Simulation summary

Task: estimate the r2SCAN+rVV10 result for Th4Ge3Bi (space group R-3m).
Answer: magnetic moment 0.00 μB/atom

Q: What does DFT-HSE06 give for Li5InO4 (space group Pbca)?
A: The magnetic moment is 0.00 μB/atom.

Q: What does r2SCAN+rVV10 give for LiZnGaSi3S3 (space group C2/m)?
A: The magnetic moment is 0.00 μB/atom.

Task: estimate the r2SCAN+rVV10 result for RbPt2IrSe6 (space group P-31m).
Answer: magnetic moment 0.00 μB/atom

Q: What does DFT-r2SCAN give for Li3SrSiO3N (space group P-1)?
A: The magnetic moment is 0.00 μB/atom.

Q: What does DFT-r2SCAN give for Fe6Al2C (space group Fm-3m)?
A: The magnetic moment is 0.00 μB/atom.

Q: What does DFT-r2SCAN give for Ba2CeRuO6 (space group Fm-3m)?
A: The magnetic moment is 0.00 μB/atom.

Task: estimate the r2SCAN+rVV10 result for W2SbTe3 (space group Pmn2_1).
Answer: magnetic moment 0.00 μB/atom

Task: estimate the DFT-r2SCAN result for Ta7Nb2Bi2 (space group I4/mmm).
Answer: magnetic moment 0.00 μB/atom

Task: estimate the HSEsol result for Ag15Cd8ZnGe7BSe32 (space group P1).
Answer: magnetic moment 0.00 μB/atom

Q: What does DFT-r2SCAN give for NaGdRu3Si3 (space group P4/nmm) (remark: the magnetic order is undecided)?
A: The magnetic moment is 0.88 μB/atom.

Task: estimate the DFT-r2SCAN result for Ni2InGa (space group P6_3/mmc).
Answer: magnetic moment 0.00 μB/atom

Q: What does DFT-r2SCAN give for hexagonal tantalum disilicide?
A: The magnetic moment is 0.00 μB/atom.

Task: estimate the r2SCAN+rVV10 result for NH4Cd2F5 (space group P2_1/m).
Answer: magnetic moment 0.00 μB/atom

Task: estimate the DFT-r2SCAN result for LaRuSiH (space group P4/nmm).
Answer: magnetic moment 0.00 μB/atom

Task: estimate the r2SCAN+rVV10 result for BaCu2O4 (space group Cmmm).
Answer: magnetic moment 0.00 μB/atom

Q: What does DFT-r2SCAN give for VOsIrZn (space group P4/nmm)?
A: The magnetic moment is 0.00 μB/atom.

Q: What does DFT-r2SCAN give for Li3Ru2IrAl6 (space group P-3m1)?
A: The magnetic moment is 0.00 μB/atom.

Q: What does DFT-r2SCAN give for LiReN2 (space group P6_3/mmc)?
A: The magnetic moment is 0.00 μB/atom.

Task: estimate the DFT-r2SCAN result for KCuSc2Se4 (space group Cmcm).
Answer: magnetic moment 0.00 μB/atom

Task: estimate the optB86b-vdW result for LuCuO2 (space group R-3m).
Answer: magnetic moment 0.00 μB/atom

Q: What does DFT-r2SCAN give for Sn(SO4)2 (tin(IV) sulfate) (space group P2_1/c)?
A: The magnetic moment is 0.00 μB/atom.

Q: What does r2SCAN+rVV10 give for Na2Ba2O3 (space group R-3m)?
A: The magnetic moment is 0.00 μB/atom.

Task: estimate the DFT-r2SCAN result for KCuIr2O6 (space group P-31m) (remark: the magnetic order is undecided).
Answer: magnetic moment 0.40 μB/atom

Task: estimate the DFT-r2SCAN result for Mg2ZnO3 (space group I4/mmm).
Answer: magnetic moment 0.00 μB/atom

Task: estimate the DFT-r2SCAN result for MgIn10Se8S8 (space group R-3m).
Answer: magnetic moment 0.00 μB/atom

Task: estimate the DFT-r2SCAN result for RbZr2S4 (space group P21/m).
Answer: magnetic moment 0.00 μB/atom

Q: What does DFT-r2SCAN give for Mn11Co3Au6 (space group P4mm)?
A: The magnetic moment is 0.24 μB/atom.

Q: What does DFT-r2SCAN give for Sr2Ru3O12 (space group I4_1/a) (remark: the magnetic order is undecided)?
A: The magnetic moment is 0.24 μB/atom.

Q: What does r2SCAN+rVV10 give for Ho2O2Te (space group I4/mmm) (remark: 4f moments left out)?
A: The magnetic moment is 0.00 μB/atom.

Task: estimate the r2SCAN+rVV10 result for KAg3Ge4Si3S12 (space group P-43n).
Answer: magnetic moment 0.00 μB/atom

Task: estimate the DFT-r2SCAN result for ScRhGe (space group P-62m).
Answer: magnetic moment 0.00 μB/atom